First-principles data

Calculations on Ba2La2NiTe2O12 (space group R-3, rhombohedral) (T = 300 K) with r²SCAN+U yield a phonon frequency at which cumulative κ_lat reaches 50% of the total of 52 1/cm and a phonon frequency at which cumulative κ_lat reaches 90% of the total of 109 1/cm.
With r2SCAN meta-GGA, we obtain for Sr5V3O12F (space group P63/m) a constant-volume specific heat (Cv, 298 K) of 0.508 J/g·K.
With r²SCAN + SOC, we obtain for electrons in Ca2AgScTe4 (space group P2/m) (remark: The undoped crystal's own electrons and holes change the coefficient by 10 μV/K or more up to 10¹⁹ per cm³ at 600 K and up to 10²⁰ at 900 K, and the second set's often at heavier doping and lower temperature too. Those values hang on the gap, and on giving electrons and holes the same relaxation time. r2SCAN usually makes a gap too narrow. HSE06 gives these bands a gap of 0.77 eV) a thermopower at 300 K for a doping level of 1e+18 cm⁻³ of -503 μV K⁻¹, a thermopower at 300 K for a doping level of 1e+19 cm⁻³ of -308 μV K⁻¹, a thermopower at 300 K for a doping level of 1e+20 cm⁻³ of -124 μV K⁻¹ and a thermopower at 300 K for a doping level of 1e+21 cm⁻³ of -23 μV K⁻¹.
With r²SCAN+rVV10, we obtain for Ca2SnBr6 (space group P-31m) a Ca RMS displacement per axis at 298 K of 0.157 Å, a Sn RMS displacement per axis at 298 K of 0.188 Å and a Br RMS displacement per axis at 298 K of 0.176 Å.